Compound; Symmetry; Case; Functional; Remark; Result
CaF2; Fm-3m; Ga atom occupying a Ca lattice site; G0W0@r2SCAN + r2SCAN relaxation energies; "a charge may not be stable; an unsure finite-size correction; the host's gap may be too narrow; not converged with the cell's size; not checked against measurements"; "charge-state transition level (−3/−1) referenced to the VBM 10.98 eV; charge-state transition level (−4/−3) referenced to the VBM 10.96 eV"
Al on Sn's site in free-standing monolayer SnSe (puckered); -; -; HSE06; "the same atoms are lower as another defect; such values missed their lab check"; "charge-state transition level (−1/0) referenced to the VBM 1.17 eV; charge-state transition level (−1/0) under the CBM 0.43 eV; (0/-1) charge transition level relative to the vacuum level -3.61 eV"
monoclinic HfO2; -; O vacancy adjacent to a C atom occupying an O lattice site, O sites: CN = 4 to Hf, d_avg = 2.20 Å, and CN = 3 to Hf, d_avg = 2.08 Å, M = 0 μB (q = +2), 1 μB (q = +1), metastable at q = +1; r2SCAN; "it has rearranged away from the named sites; one charge is never the lowest (negative U); this method missed its lab check"; "charge-state transition level (+1/+2) referenced to the VBM 3.63 eV; charge-state transition level (+1/+2) under the CBM 0.96 eV"
tausonite (O3SrTi); -; Co atom occupying a Sr lattice site; r2SCAN with HSE06 band edges; "less sure for a partly filled d or f shell; the host's gap is unsure; this method missed its lab check"; "charge-state transition level (−1/0) referenced to the VBM 2.90 eV; charge-state transition level (−1/0) under the CBM 0.44 eV"
rhombohedral AlLaO3; -; Zn atom occupying an Al lattice site, ground-state structure at each charge state q; DD-r2SCAN; not checked against measurements; charge-state transition level (−1/0) referenced to the VBM 0.85 eV
wurtzite AlN; P63mc; C on N's site next to C on N's site, in its lowest form at each charge; HSE06; not checked against measurements; "charge-state transition level (−1/0) referenced to the VBM 1.81 eV; ∂(ε(0/-1) − E_VBM)/∂P 15 meV/GPa; pressure coefficient of the energy separation from the (0/-1) level up to the CBM 29 meV/GPa"
diamond cubic Si; Fd-3m; Bi on Si's site next to Te on Si's site, net spin 1 μB at charge +2 and 0 μB at charge +1; HSE06; "one charge is never the lowest (negative U); it has rearranged away from the named sites; the pair isn't bound at some charges"; "charge-state transition level (+1/+2) referenced to the VBM 0.05 eV; charge-state transition level (+1/+2) under the CBM 1.09 eV"
HfZrO4; Pc; S on O's site, on the O site with 2 Hf + 1 Zr neighbours at a mean 2.11 Å, net spin 0 μB at charge +4 and 1 μB at charge +3, in a metastable form at charge +4; DD-r2SCAN; "it has rearranged away from the named sites; one charge is never the lowest (negative U)"; "charge-state transition level (+3/+4) referenced to the VBM 2.17 eV; charge-state transition level (+3/+4) under the CBM 4.16 eV"
alpha-Al2O3; -; H in an interstitial position adjacent to a Zn atom occupying an Al lattice site, total spin moment of 0 μB in the 0 charge state and 1 μB in the -1 charge state, with a metastable structure in the -1 charge state; DD-r2SCAN; one charge is never the lowest (negative U); "charge-state transition level (−1/0) referenced to the VBM 7.93 eV; charge-state transition level (−1/0) under the CBM 2.22 eV"
hexagonal GaN; -; P atom occupying a N lattice site adjacent to an Al atom occupying a Ga lattice site, spin-polarized, total moment 1 μB at charge state +1 and 0 μB at charge state 0; HSE06; the pair isn't bound at some charges; "charge-state transition level (0/+1) referenced to the VBM 0.20 eV; charge-state transition level (0/+1) under the CBM 3.02 eV"
added Cr atom in a-SiCN:H (H content 39 at.%); -; ensemble mean over amorphous models, lowest-energy site in each; r2SCAN+rVV10 on r2SCAN geometries; "not checked against measurements; the glass is a bond-switching model; inside a band"; charge-state transition level (+2/+3) referenced to the VBM -0.81 eV
zinc-blende SZn; -; Sn atom occupying a Zn lattice site, ground-state structure at each charge state q; HSE06; not checked against measurements; "charge-state transition level (+1/+2) referenced to the VBM 1.62 eV; ∂(ε(+2/+1) − E_VBM)/∂P 0 meV/GPa; pressure coefficient of the energy separation from the (+2/+1) level up to the CBM 64 meV/GPa"